Calculated properties

- dissociation step COOH(ad) → CO(ad) + OH(ad) on β-Mo₂N(001) with mixed Mo/N termination: optB88-vdW//rev-vdW-DF2 (remark: the same calculation in rev-vdW-DF2 missed its lab check) barrier height from the adsorbed reactant to the transition state 0.13 eV
- orthorhombic dinickel silicide(011) surface (Pnma, orthorhombic), outer planes as cut: Ni2/Ni2/Si2/Si2 at depths of 0.0/0.9/1.0/1.9 Å, axes: 5.0 × 3.7 × 7.0 Å: optB88-vdW//rev-vdW-DF2 (remark: not checked against measurements) vacuum work function 4.85 eV [observed: Ni2Si (Pnma): work function = 4.94 eV]
- α-quartz SiO₂(0001) surface with a geminal silanol density of 9.7 nm⁻², ordered monolayer of the aminosilane C14H16F17NSi (O-H* + R-SiMe2(NMe2) → O-SiMe2R* + HNMe2, R = 1H,1H,2H,2H-perfluorodecyl), 2-molecule cell, 3.25 molecules/nm²: rev-vdW-DF2 (remark: this kind of calculation missed its lab check) monolayer thickness d between the uppermost atoms of the uncoated substrate and of the molecules, neglecting H 15.8 Å
- gaseous Mo(EtCp)(CO)2(NO), name: dicarbonyl(ethylcyclopentadienyl)(nitrosyl)molybdenum: ωB97M-V//ωB97X-D3(BJ) (remark: not checked against measurements) electron affinity (vertical) 0.18 eV, adiabatic EA 0.83 eV, vertical photodetachment energy of the anion 1.63 eV
- SiCl4 adsorbed on fluorinated wurtzite ZnO(10-10), with 11.9 F per nm², coverage 0.75 per nm², reacted: split into SiCl3 (on O) and Cl (on Zn), 1 Si-Cl bond opened: ωB97M-V//r2SCAN+rVV10 (remark: not checked against measurements; the surface is metastable, as it has a lower form; other products may be lower) reactive adsorption energy E_ads vs. gas-phase adsorbate (more negative = stronger binding) -1.74 eV
- Si-terminated hexagonal MoSi₂(10-11) with adsorbed I2: detailed balance with unit sticking on RPBE//rev-vdW-DF2 (remark: the same calculation in rev-vdW-DF2 missed its lab check on binding energies; some starts fell apart, so it may be short-lived) log10 of the thermal desorption rate constant k_des in s⁻¹ at 200 °C 12.5, log10 of the thermal desorption rate constant k_des in s⁻¹ at 300 °C 13.0, log10 of the thermal desorption rate constant k_des in s⁻¹ at 400 °C 13.3
- Si₂N₂O/Si(001) interface, Si atom (bonded to 3 N at 1.68 to 1.78 Å and 1 Si at 2.30 Å; 0.8 Å into the amorphous Si2N2O from the interface) in a stack: HSE06 ΔSCF (remark: atoms' shifts narrowly missed their lab check; one small model of the interface; the frozen core made Si's shifts 12% too large in test molecules; includes this model's interface dipole) ΔBE(Si 2p) vs. the mean in the Si interior 1.42 eV
- gas-phase dissociation GaMe2(iBu)⁻ → GaMe2⁻ + iBu: ωB97M-V//ωB97X-D3(BJ) (remark: not checked against measurements; the ion is at best metastable) dissociation energy at 0 K 1.99 eV
- Fe_Mo–H_ad complex in free-standing monolayer 2H-MoS₂: HSE06 hybrid DFT (remark: such sites, shapes and spins missed their lab check) shortest Fe–S bond length, charge state +2 2.27 Å, Bader charge of Fe for the defect in charge state +2 0.93 e, shortest H–S bond length, charge state +2 1.35 Å, h_H above the outer atomic plane (q = +2) 1.20 Å, Bader charge of H for the defect in charge state +2 0.07 e, total spin magnetization for charge state +1 2 μB
- thermal ALD of NiSi on Ni/Si-terminated NiSi(111) from Ni(dmap)2, then SiH3Cl, doses: 10 Pa for 2 s then 100 Pa for 10 s, with 5 s purges, dmap: 1-dimethylamino-2-propoxide: a mean-field microkinetic model on rev-vdW-DF2 (worse than guessing on published processes) (remark: this model missed its lab check; the precursor already loosens a ligand as it lands; the model has no sink for the precursor's carbon, so any that stays limits growth; saturation is unsure, as dense layers rebuild the surface; no growth of NiSi, with solid SiO2 favoured; that may be false, as this functional puts deposition too far uphill; not yet steady) net growth per cycle (GPC) of Ni at 300 °C 0.00 atoms/nm², net growth per cycle (GPC) of Si at 300 °C 0.029 atoms/nm², net growth per cycle (GPC) of Ni at 400 °C 0.014 atoms/nm², net growth per cycle (GPC) of Si at 400 °C 0.028 atoms/nm²
- AlN(10-10) surface terminated by one NH₂ per top-layer Al and one H per top-layer N, reaction N-H* + N-Hf(NH2)3* → (N)2Hf(NH2)2* + NH3 (condensation; following N-H* + HfCl4 → N-HfCl3* + HCl and then N-HfCl3* + NH3 → N-HfCl2(NH2)* + HCl and then N-HfCl2(NH2)* + NH3 → N-HfCl(NH2)2* + HCl and then N-HfCl(NH2)2* + NH3 → N-Hf(NH2)3* + HCl; the grafted Hf is bonded to one NH and one NH2 of the surface), 0.93 nm² supercell: r2SCAN+rVV10 (remark: not checked against measurements) reaction energy ΔEr to the isolated products 1.50 eV, reaction energy to the separated products at the best site found -0.21 eV, ΔE_rxn (adsorbed products, before desorption) 0.23 eV, energy needed to release the adsorbed product into the gas phase 1.27 eV
- an isolated pair of neutral He and Hf atoms, lowest electronic state found, relative to the separate atoms: scalar-relativistic ωB97M-V (remark: not checked against measurements) potential energy of interaction with the atoms 0.35 Å apart 657.0 eV, potential energy of interaction with the atoms 0.4 Å apart 464.3 eV, potential energy of interaction with the atoms 0.45 Å apart 335.0 eV, potential energy of interaction with the atoms 0.5 Å apart 245.7 eV